First-principles data

Within MS2, Ag2CdGeS2Te2 (C2) (remark: doubtful: it includes the strain energy of another functional's geometry) is found to have an E_f of -0.20 eV/atom.